DFT results

Formula, Space group, System, Theory, Remark, Result
4H-SiC(11-20)/SiO2 interface structure, -, Si atom (bonded to 3 O at 1.62 to 1.64 Å and 1 C at 1.80 Å; bonded to the added C; 2.7 Å into the amorphous SiO2 from the interface) at interstitial C (charge -1; spin moment 1 μB; 4.5 Å into the amorphous SiO2 from the interface) in a stack, r²SCAN ΔSCF on HSE06 geometries, atoms' shifts narrowly missed their lab check; one small model of the interface; the mean of any spin-split line; the frozen core made Si's shifts 12% too large in test molecules; includes this model's interface dipole, Si 2p core-level shift relative to the mean binding energy inside defect-free 4H-SiC 0.75 eV
wurtzite AlN, P63mc, "Cr_i diffusion, path: the lowest for long-range travel within one plane, charge +3", DFT-r2SCAN, a rival form or path lies close; the supercell may bias an open shell's anisotropy; not checked against measurements, migration energy Em at ΔV/V0 = -1.5% (hydrostatic) 2.527 eV; migration energy Em at ΔV/V0 = +1.5% (hydrostatic) 2.372 eV; migration energy at -2% biaxial strain in the (001) plane 2.516 eV; migration energy at +2% biaxial strain in the (001) plane 2.345 eV; lowest migration barrier over all orientations with uniaxial stress along [100] giving -1% strain 2.416 eV; lowest migration barrier over all orientations with uniaxial stress along [100] giving +1% strain 2.358 eV
amorphous InGaZnO4 with one O atom replaced by F, -, "parent site O, CN = 3: Zn 1.96 Å, In 2.03 Å, In 2.08 Å, Fermi level: CBM, references: ½F2, ½O2", HISS, a learned potential made the glass; not checked against measurements; one site in one model, ΔEf (charge +1) -0.29 eV
the 180° domain wall on (100) in tetragonal PbTiO3, -, at +2% biaxial strain across the polar axis, LDA on r²SCAN+rVV10 geometries, not checked against measurements; the domains themselves are metastable; the cell's two walls may interact; a lower form on the path isn't counted, domain wall energy density 108.8 mJ/m²
amorphous In-Ga-Zn oxide (In:Ga:Zn = 2:1:2), -, "In atom (bonded to 5 O at 2.05 to 2.31 Å), defect-free, quenched sample 1", DFT-r2SCAN, "such values missed their lab check, which had only other elements; a learned potential made the glass", ¹¹⁵In nuclear quadrupole coupling constant (C_Q) -118 MHz; η (EFG) 0.53
the gas-phase dissociative electron attachment e⁻ + Al(OH)3 → Al(OH)2⁻ + OH, -, -, PBE0-D3(BJ)//ωB97X-D3(BJ), not checked against measurements, thermodynamic energy threshold E_thr at 0 K 3.94 eV
bare Ru(0001), -, "reaction Hf(OtBu)4 → C16H35HfO4* + H* (by C-H scission; Hf(OtBu)4 = tetrakis(tert-butoxo)hafnium) at a full inhibitor layer of butanethiol (bound by BuSH → C4H9S* + ½ H2; 5.7 per nm²), less one molecule per cell,, 1.57 nm² cell", r²SCAN+rVV10, -, length of the reacting C–H bond in the transition-state structure 1.75 Å; length of the reacting H–Ru bond in the transition-state structure 1.65 Å; length of the reacting C–Ru bond in the transition-state structure 2.40 Å
gaseous ZnHI, -, name: hydridoiodozinc, ωB97M-V//ωB97X-D3(BJ), -, cation relaxation energy (E_relaxed − E_neutral geometry) -0.13 eV
gas-phase dissociation SiMe(vinyl) → Si(vinyl) + CH3, -, -, ωB97M-V//ωB97X-D3(BJ), not checked against measurements, bond dissociation energy at 0 K 3.21 eV
wurtzite GaN, -, "substitutional B on the N site (B_N), q = +4, B relaxed off-site to a vacancy–interstitial-like geometry, no electron–phonon scattering, isotropic average", HSE06 (partly with r²SCAN force constants) + T-matrix and Boltzmann transport, "the same calculation in r2SCAN missed its lab check on dopants that give free carriers; the defect's scattering is probably a little low; from a small supercell, whose images affect the defect strongly; the force constants are rough", defect concentration at which κ_latt(300 K) is 10% below its defect-free value 1e+18 per cm³; defect concentration at which κ_latt(300 K) is 50% below its defect-free value 1.7e+19 per cm³
clean RuAl(110), -, "surface Ru atom (bonded to 6 Al and 4 Ru, and to F of the adsorbate; level with the adsorbate-free surface's top heavy atom) beside reacted XeF2 (split into Xe (on Ru), F (on Al) and F (on Al and Ru)), surface coverage 1.00 nm⁻²", r²SCAN on r²SCAN+rVV10 geometries, other products may be lower, "ground-state Bader charge of Ru -1.50 e; QTAIM charge of Ru in the presence of the core hole, including the hole's charge -1.37 e"
monoclinic HfO2, -, "complex of substitutional C on the O site and a vacancy on the O sublattice (C_O–V_O), charge +1, spin 1/2, on the O site with 4 Hf at a mean 2.20 Å and the O site with 3 Hf at a mean 2.08 Å, about C1 symmetry, nucleus: Hf with 6 O at 2.05 to 2.28 Å and 1 C at 2.37 Å, 2.37 Å from the atom with the most spin", DFT-HSE06, this charge is never the stable one; the isotropic part lacks core polarization, ¹⁷⁷Hf principal hyperfine coupling constant (smallest in magnitude) 22.6 MHz; ¹⁷⁷Hf A-tensor eigenvalue of intermediate magnitude 24.3 MHz; ¹⁷⁷Hf principal hyperfine coupling constant (largest in magnitude) 40.2 MHz
wurtzite-structure AlN with 16.7% of its cation sites occupied by Gd, -, "film orientation (0001), -1% biaxial strain, Al40Gd8N48 simulation cell, one quasi-random structure", r²SCAN+rVV10, -, "V/N_cation 22.74 Å3; c/a axial ratio 1.610; mean wurtzite u value 0.3818; average in-plane stress (positive = tensile, negative = compressive) -3.7 GPa"
pristine W(110), -, "reaction Mo(CO)6 → Mo(CO)5* + CO* at a full inhibitor layer of benzaldehyde (bound by benzaldehyde → C7H5O* + ½ H2; 2.0 per nm²), cell footprint 1.48 nm², gas pressure set to 10 Pa", transition-state theory on rev-vdW-DF2//r²SCAN+rVV10, "not checked against measurements; from a constrained structure, not a true saddle; with estimated vibrations", "Arrhenius parameter Ea for the rate constant from the adsorbed state at 250 °C 0.74 eV; lg(k/s⁻¹) for the reaction starting from the adsorbed state, 250 °C 6.0; lg(k_rev/s⁻¹), T = 250 °C -3.0; log10 of the reactive sticking probability at 250 °C -9.7"
"amorphous multicomponent oxide with In, Ga and Zn cations in a mole ratio of 2:3:1", -, "O atom (bonded to 1 In and 2 Ga; 3.66 Å from the defect) at interstitial H (charge -1; as a hydroxyl; nearest metals Ga at 2.5 Å, Ga at 2.7 Å, In at 2.8 Å, In at 3.0 Å and Ga at 3.2 Å)", DFT-r2SCAN, "such values missed their lab check; a learned potential made the glass; it may ionize in a larger cell; metals trap two of the electrons, and in HSE06 such forms are almost never as stable as charge +1", ¹⁷O quadrupole coupling C_Q (eQV_zz/h) 5.18 MHz; η (EFG) 0.77
"free-standing ZrO2 slab (parent phase: tetragonal P42/nmc, orientation: (110), cation layers: 2)", -, "each surface loses 2 O per 26 Å² cell and gains 2 F per O lost, hkl referred to a 3.6 × 3.6 × 5.2 Å cell", PBEsol on r²SCAN+rVV10 geometries, "not checked against measurements; the film left that phase as it relaxed, and what it became depends on the search; the bare film was held to its symmetry", "surface reaction energy for HF on the bare film, per O swapped for 2 F with H2O eliminated (negative if downhill) -3.228 eV"